{"formula": "SiC", "sg": "P63mc", "case": "B on C's site at the Si core of the basal 30° Shockley partial, 4H polytype, Burgers vector 1/3⟨1-100⟩, line along ⟨11-20⟩, glide plane (0001), core structure: glide set, with its core atoms paired along the line, one defect per 12.3 Å of line", "xc": "r2SCAN meta-GGA", "remark": "this method missed its lab check in Si", "binding energy to the dislocation in charge state -1 (positive = attractive) [eV]": 0.53, "binding energy to the dislocation in charge state +1 (positive = attractive) [eV]": 2.15, "binding energy to the dislocation in charge state 0 (positive = attractive) [eV]": 1.05}
{"formula": "cubic silicon", "sg": "Fd-3m, No. 227", "case": "Ni on an interstitial site at the Frank sessile partial dislocation of interstitial type, Burgers vector 1/3⟨111⟩, line along ⟨110⟩, fault plane (111), core structure: 5/7 ring, with every atom fourfold, one defect per 15.4 Å of line", "xc": "HSE06 on r²SCAN geometries", "remark": "the same calculation in r2SCAN missed its lab check", "binding energy to the dislocation in charge state 0 (positive = attractive) [eV]": 0.71}
{"formula": "cubic tungsten", "sg": "Im-3m, No. 229", "case": "Y_W at the 1/2⟨111⟩ edge dislocation, slip vector 1/2⟨111⟩ on (110), line sense along ⟨112⟩, one defect per 7.7 Å of dislocation length", "xc": "DFT (PBEsol)", "remark": "the same calculation in r2SCAN missed its lab check", "binding energy to the dislocation (positive = attractive) [eV]": 2.13}
{"formula": "Ru", "sg": "P63/mmc", "case": "Sc on Ru's site at the prismatic ⟨a⟩ edge dislocation, Burgers vector 1/3⟨11-20⟩, line along [0001], glide plane (1-100), one defect per 8.5 Å of line", "xc": "RPBE on PBEsol geometries", "remark": "the same calculation in r2SCAN missed its lab check in other metals", "binding energy to the dislocation (positive = attractive) [eV]": 2.20}
{"formula": "cubic germanium", "sg": "Fd-3m, No. 227", "case": "Sb substituting for Ge at an undissociated screw dislocation, Burgers vector 1/2⟨110⟩, line along ⟨110⟩, core structure: glide set, reconstructed with a double period, one defect per 16.1 Å of line", "xc": "r2SCAN meta-GGA", "remark": "this method missed its lab check in Si; the clean dislocation would itself be charged", "binding energy to the dislocation in charge state +1 (positive = attractive) [eV]": 0.25}
{"formula": "Ta", "sg": "Im-3m", "case": "P on Ta's site at the 1/2⟨111⟩ screw dislocation, Burgers vector 1/2⟨111⟩, line along ⟨111⟩, one defect per 8.5 Å of line", "xc": "DFT (PBEsol)", "remark": "the same calculation in r2SCAN missed its lab check", "binding energy to the dislocation (positive = attractive) [eV]": 0.87}
{"formula": "cubic iridium", "sg": "Fm-3m, No. 225", "case": "substitutional Ti on the Ir site at the 1/2⟨110⟩ 60° dislocation, slip vector 1/2⟨110⟩ on (111), line sense along ⟨110⟩, one defect per 8.1 Å of dislocation length", "xc": "RPBE on PBEsol geometries", "remark": "the same calculation in r2SCAN missed its lab check in other metals", "binding energy to the dislocation (positive = attractive) [eV]": 0.38}
{"formula": "Cu", "sg": "Fm-3m", "case": "Zr on Cu's site at the 1/2⟨110⟩ edge dislocation, Burgers vector 1/2⟨110⟩, line along ⟨112⟩, glide plane (111), one defect per 8.7 Å of line", "xc": "r²SCAN on PBEsol geometries", "remark": "this method missed its lab check", "binding energy to the dislocation (positive = attractive) [eV]": 0.60}